First-principles data

1. ordered Sc0.5Ga0.5N (space group P3m1, #156): GLLB-SC electron effective mass 0.24 m_e